Calculated properties

[HSE06] 4H-SiC [P63mc], F on C's site next to vanadium (V, which isn't a vacancy) on Si's site, 4H polytype, charge +3, spin 1/2, on the quasi-cubic site of C and the quasi-cubic site of Si, about C1 symmetry: integrated spin density summed over all C sites = -0.01 electrons, integrated spin density summed over all F sites = 0.00 electrons, integrated spin density summed over all Si sites = 0.03 electrons, integrated spin density summed over all V sites = 0.98 electrons